{"compound": "Ni₃Au", "space_group": "Imm2", "method": "MACE-MPA-0 (machine-learned potential)", "remark": "without LO-TO splitting", "highest-frequency Γ mode without LO–TO splitting [cm⁻¹]": 244}
{"compound": "B1 RbF", "method": "PBE+D4", "average electron effective mass [m_e]": 0.48}
{"compound": "fcc Cs", "method": "LDA", "density of states N(E) averaged over approximately E_F ± 0.2 eV [states/eV per atom]": 1.244, "Fermi-surface average of v_F [10⁵ m/s]": 5.597}
{"compound": "MnPtNi₆", "space_group": "P4/mmm", "method": "MACE-MPA-0 (machine-learned potential)", "c44 [GPa]": 122.9, "ν (Hill average)": 0.297, "longitudinal wave speed c_L in a polycrystal [km s⁻¹]": 5.490, "v_t (polycrystal) [km s⁻¹]": 2.951, "Debye temperature from elastic constants [K]": 430.7}
{"compound": "Sc2InAlN4", "space_group": "Cm", "method": "RPBE", "hole conductivity effective mass (directional harmonic mean) [m_e]": 0.494}
{"compound": "PtPb3S4", "space_group": "Cmmm", "method": "PBE", "density of states N(E) averaged over approximately E_F ± 0.2 eV [states/eV per atom]": 0.336}
{"compound": "Nb₂O₅", "space_group": "C2/m", "method": "PBEsol", "min. optical phonon freq. at Γ (imag. as negative) [cm⁻¹]": 85.33}
{"compound": "Ru₂B₃", "space_group": "P6₃/mmc", "system": "+1% (101̄0) biaxial strain", "method": "LDA", "density of states N(E) averaged over approximately E_F ± 0.2 eV [states/eV per atom]": 0.209, "total energy per atom referenced to zero strain [meV per atom]": 3.820, "average of the two in-plane principal stresses (tension taken as positive) [GPa]": 6.805}
{"compound": "Mn2SeTe", "space_group": "R3m", "system": "spins ferromagnetic", "method": "PBEsol", "cell length a [Å]": 4.224, "lattice parameter c [Å]": 20.98, "density [g/cc]": 4.862, "average nearest-neighbour interatomic distance [Å]": 2.547}
{"compound": "ZrTi2NiSi4", "space_group": "Pmm2", "method": "PBE", "remark": "doubtful: it includes the strain energy of another functional's geometry", "E_form [eV atom⁻¹]": -0.44}
{"compound": "MnNbC₂", "space_group": "Amm2", "method": "PET-OMat-S (machine-learned potential)", "remark": "without LO-TO splitting", "highest-frequency Γ mode without LO–TO splitting [cm⁻¹]": 791}
{"compound": "Ga₇P₅As₂", "space_group": "R3m", "system": "-1.5% (101̄0) biaxial strain", "method": "SevenNet-0 (machine-learned potential)", "total energy per atom referenced to zero strain [meV per atom]": 3.548, "average of the two in-plane principal stresses (tension taken as positive) [GPa]": -1.781}